Computed values

tetragonal P4mm PbTiO₃(001) ferroelectric capacitor with Ir(001) electrodes under short-circuit boundary conditions, 16 cation planes thick, ending in TiO₂ below and PbO above, fcc Ir strained to fit the film, abrupt single-domain model, polarized away from the top interface by r²SCAN+rVV10 (remark: not checked against measurements) => relative change in out-of-plane lattice spacing from bulk to film center at the same in-plane lattice -2.3 %, average out-of-plane polar cation–anion displacement in the bulk 0.41 Å